We ran DD-PBE0 on HSE06 geometries on Y incorporated on the Sn sublattice (Y_Sn) in rutile tin(IV) oxide (space group P4₂/mnm, no. 136) (charge +1, spin 1, about C2v symmetry, nucleus: Sn with 6 O at 2.00 to 2.16 Å, 2.16 Å from the atom with the most spin, mean of 2 alike) and found that its spin density integrated over the atom's Voronoi cell is -0.006 electrons. When Zn incorporated on the Ga sublattice (Zn_Ga) in gallium(III) antimonide (most stable geometry for each charge state) is calculated with DFT (r2SCAN) (remark: not checked against measurements), the V_rel (q = -1, E_F = VBM) is -3.2 Å^3, the relaxation volume at charge -1, Fermi level at the bottom of the conduction band is -25.8 Å^3, the formation energy shift per percent of tensile biaxial (001) strain, q = -1, at E_F = E_V is 12 meV/% and the strain derivative of the defect formation energy under uniaxial tension along [110], charge state -1, Fermi level at the VBM is 6 meV/%. We ran r2SCAN+rVV10 on SnS-type Janus monolayer SnSiSe₂ having Si–Se atoms on the top face and Sn–Se atoms on the bottom face (second-lowest form kept from a search in a 2×2 cell, on the polar form's lattice, space group P1) (remark: not checked against measurements; only roughly relaxed, and may have returned to the polar or another known form) and found that its size of the electrostatic potential jump across it is 0.59 V and its thickness between the outermost atomic planes is 3.37 Å. When the Ca–Si complex (Ca_Al–Si_Al) in corundum (aluminum(III) oxide) (charge 0, atom: Si with 6 O at 1.81 to 1.83 Å, part of the defect) is calculated with r2SCAN ΔSCF (remark: such values missed their lab check; the frozen core may make Si's shifts 10 to 20% too large), the Si 2p core-level binding energy shift relative to substitutional Si on the Al site in charge state +1 is -0.59 eV, the initial-state contribution to the Si 2p core-level shift relative to substitutional Si on the Al site in charge state +1 is -0.57 eV and the final-state relaxation contribution to the Si 2p BE shift (reference: Si on the Al sublattice at charge +1) is -0.02 eV.